* TiZn2O4 [#74]: DFT (r2SCAN) electron effective mass along [100] 0.85 m0, m_e* along b 1.1 m0, m_e* along c 1.9 m0
* Pd2BiAs [P21/c]: hybrid DFT (HSE06) theoretical band-gap energy (incl. SOC) 0.00 eV
* Ti10BaO20 [#2]: r2SCAN+U electron effective mass at 13° from [111] 3.6 m0, electron effective mass at 26° from [1−1−1] 7.2 m0, electron effective mass at 14° from [01−1] 11 m0
* La2RhIrGe4 [Amm2]: DFT (r2SCAN) mean Bader effective charge Q_B of La 1.58 e, mean Bader effective charge Q_B of Rh -0.93 e, mean Bader effective charge Q_B of Ir -1.26 e, mean Bader effective charge Q_B of Ge -0.24 e